First-principles data

When HfZrI4Cl2 (space group C2) (+2% biaxial strain in the (001) plane) is calculated with OFR2, the calculated band gap E$_g$ is 0.00 eV.
We ran MACE-MPA-0 (machine-learned potential) on Ga6C3N2 (space group R-3m) and found that its single-crystal elastic constant C44 is 58.53 GPa, its VRH Poisson's ratio is 0.288, its polycrystalline longitudinal elastic wave velocity v$_l$ is 6.177 km/s, its S-wave velocity of the polycrystalline material is 3.370 km/s and its θ$_D$ from elastic constants is 488.0 K.
We ran DFT (r2SCAN) on orthorhombic Li$_5$NBr$_2$ (space group #71) (-1.5% biaxial strain in the (001) plane) and found that its V/N is 16.7 Å^3/atom.
When tetragonal HgSnSTe (space group #119) is calculated with DFT (r2SCAN), the density of states within about 0.2 eV of the Fermi energy is 0.271 states/eV per atom.
We ran DFT (LDA) on tetragonal ordered Cd$_{0.6}$Zn$_{0.4}$S (space group #119) and found that its V/N is 21.7 Å^3/atom.
We ran PET-MAD-S 1.6 (machine-learned potential) on hexagonal SrPdAs (space group #187) (on the lattice of BaPdAs) and found that its bulk modulus K is 51 GPa.
We ran DFT (LDA) on tetragonal Ca$_2$CrO$_3$I (space group #129) (on the lattice of Ca2CrO3Br) and found that its magnetization M is 0.42 μ_B/atom.
We ran DFT-PBEsol on cubic PtMg$_7$ (space group #225) and found that its formation energy from the elements is -0.15 eV atom⁻¹.
When KInS2 (space group Pna21) (+2% biaxial strain in the (100) plane) is calculated with DFT (r2SCAN), the a is 6.433 Å, the unit-cell parameter b is 10.91 Å, the lattice constant c is 6.669 Å, the calculated density is 3.094 g cm⁻³, the average nearest-neighbour interatomic distance is 2.657 Å and the shortest S–neighbor distance in the first coordination shell is 2.473 Å.
When C14H10N2 (space group P21/c) (at 0.5 GPa) is calculated with r2SCAN+D3(BJ), the largest C–ligand distance in the first coordination shell is 1.435 Å and the volumetric change is -3.287 %.
When orthorhombic Cd$_3$MgS$_2$Se$_2$ (space group #65) (-0.5% uniaxial strain along [010]) is calculated with DFT (r2SCAN), the largest Mg–ligand distance in the first coordination shell is 2.748 Å and the mean strain normal to the load axis is 0.143 %.
We ran DFT (r2SCAN) on trigonal Nb$_3$CrAl$_2$C$_2$ (space group #156) and found that its calculated density is 6.207 g cm⁻³, its average nearest-neighbour interatomic distance is 2.278 Å, its a is 3.054 Å, its lattice constant c is 13.53 Å and its mean Nb-site bond distance (CN = 3) is 2.177 Å.
We ran DFT (r2SCAN) on triclinic Sb$_4$Ta$_2$O$_{11}$ (space group #2) (remark: doubtful) and found that its CBM effective mass is 1.12 m₀.
When trigonal Cs$_2$PdNiH$_6$ (space group #164) is calculated with DFT-PBEsol, the modulus of rigidity (Hill average) is 12.08 GPa, the VRH Young's modulus is 31.39 GPa, the single-crystal elastic constant C11 is 34.22 GPa, the single-crystal elastic constant C12 is 15.34 GPa, the single-crystal elastic constant C13 is 5.15 GPa and the single-crystal elastic constant C33 is 147.7 GPa.
When tetragonal YBa$_2$Ag$_3$O$_6$ (space group #123) (at 4 GPa) is calculated with optB88-vdW, the calculated band gap E$_g$ is 0.00 eV.
We ran DFT (r2SCAN) on monoclinic CaBiS$_2$Br (space group #12) and found that its CBM effective mass is 0.41 m₀.
We ran DFT (LDA) on cubic SiN$_2$ (space group #205) (+2.4% uniaxial strain along [001], other dimensions held) (remark: doubtful) and found that its harmonic average of the effective mass of holes over crystal directions is 0.711 m₀.
When tetragonal Sr$_2$Pd$_3$Sb$_4$ (space group #115) (on the lattice of Sr2Ni3Sb4) is calculated with DFT (r2SCAN), the density of states within about 0.2 eV of the Fermi energy is 0.331 states/eV per atom.
When tetragonal CrPt$_5$ (space group #123) (-1% biaxial strain in the (001) plane) is calculated with vdW-DF2, the density of states within about 0.2 eV of the Fermi energy is 1.448 states/eV per atom, the spin polarisation near the Fermi level is 9.63 % and the largest local magnetic moment (spin contribution) is 0.969 μB.
We ran WC on Mg6Te5Se (space group C2/m) (-3.6% uniaxial strain along [010]) (remark: doubtful: the gap is so narrow that the bands may be inverted) and found that its CBM effective mass is 0.21 m₀.
We ran DFT-PBEsol on monoclinic Hg$_2$Ge$_2$PAs$_3$ (space group #5) (+0.5% biaxial strain in the (001) plane) and found that its V/N is 24.6 Å^3/atom.
When monoclinic C$_{16}$H$_{12}$Te$_2$ (space group #14) is calculated with HSE06+D3, the calculated band gap E$_g$ is 1.75 eV.
When Rb2GeH5F (space group I4mm) (on the lattice of Rb2SiH5F) is calculated with hybrid DFT (HSE06), the calculated band gap E$_g$ is 2.95 eV.
When CS14 (space group R-3m) is calculated with SCAN, the calculated band gap E$_g$ is 2.82 eV.
When rhombohedral Nb$_4$W$_2$CoNi (space group #166) (+1% biaxial strain in the (0001) plane) is calculated with r2SCAN+rVV10, the calculated band gap E$_g$ is 0.00 eV.
When tetragonal MnFe$_4$Co$_{15}$ (space group #123) is calculated with MEAM (force field), the single-crystal elastic constant C44 is 112.7 GPa, the VRH Poisson's ratio is 0.327, the polycrystalline longitudinal elastic wave velocity v$_l$ is 6.081 km/s, the S-wave velocity of the polycrystalline material is 3.086 km/s and the θ$_D$ from elastic constants is 458.9 K.
We ran MACE-MPA-0 (machine-learned potential) on infinite-layer GdNiO$_2$ and found that its modulus of rigidity (Hill average) is 81.20 GPa, its VRH Young's modulus is 208.3 GPa, its single-crystal elastic constant C11 is 322.4 GPa, its single-crystal elastic constant C12 is 127.0 GPa, its single-crystal elastic constant C13 is 70.23 GPa and its single-crystal elastic constant C33 is 275.2 GPa.
We ran r2SCAN+SOC on hexagonal In$_2$PbC (space group #194) (on the lattice of In2SnC) and found that its density of states within about 0.2 eV of the Fermi energy is 0.251 states/eV per atom.
We ran MS-B86bl on Ni4PdAl3 (space group P4/mmm) (remark: doubtful: it includes the strain energy of another functional's geometry) and found that its formation energy from the elements is -0.60 eV atom⁻¹.
We ran DFT-PBEsol on rhombohedral Tl$_3$AsTe$_3$ (space group #160) (remark: without LO-TO splitting) and found that its highest optical phonon frequency at Γ is 186 cm⁻¹.
We ran hybrid DFT (HSE06) on titanite-type CaGe$_2$O$_5$ (space group #15) (at 12 GPa) and found that its optical absorption threshold at 10 per micron is 6.502 eV, its reflectivity at 589 nm is 8.431 %, its n at 589 nm is 1.818, its k at 589 nm is 0.000, its n at 193 nm is 2.124 and its k at 193 nm is 0.145.
When monoclinic Cu$_2$Bi$_2$O$_7$ (space group #12) is calculated with hybrid DFT (HSE06), the calculated band gap E$_g$ is 0.00 eV.